With DFT (r2SCAN), we obtain for PbGe in P6_3mc (+1.5% biaxial strain parallel to (11-20)) a mean atomic volume of 32.5 Å³ per atom. Calculations on ScHf2TaO8 in I-4 (+3% biaxial strain parallel to (001), zero out-of-plane strain) with rSCAN yield an average electron effective mass of 1.79 m₀. Calculations on ZrPN3 in Amm2 (using the TiPN3 cell parameters) with hybrid DFT (HSE06) yield a computed bandgap energy of 1.82 eV. Calculations on a sheet of BiSb3S6 with hybrid DFT (HSE06) yield a computed smallest direct gap of 1.548 eV. With PW91, we obtain for a freestanding sheet of TaNbS2Te2 (remark: doubtful) a WF of 4.92 eV. With DFT-PBEsol, we obtain for Li3Ni3TeO8 in R-3m (-1.6% biaxial strain parallel to (0001)) a computed bandgap energy of 0.00 eV. With PBE+D3, we obtain for Ga4TeSe2S in P3m1 a formation enthalpy of -0.53 eV/atom. Calculations on Sr3P2O8 in R-3m (using the Ba3P2O8 cell parameters) with PBE0@PBE yield a computed smallest direct gap of 7.425 eV.